Simulation summary

* rock-salt MgO, vacancy-assisted diffusion of substitutional Be on Mg sites, path: the lowest for long-range travel, charge -2: r²SCAN (remark: a rival form or path lies close; not checked against measurements) lowest principal value of the elastic dipole difference, saddle point minus orientation-averaged ground state (positive = expansive) -3.3 eV, intermediate principal component of the activation elastic dipole, saddle point minus orientation-averaged ground state (positive if it expands the crystal) 2.1 eV, ΔP_max, largest principal elastic dipole of the transition state after subtracting the orientation-averaged ground-state dipole (positive for dilatation of the crystal) 15.0 eV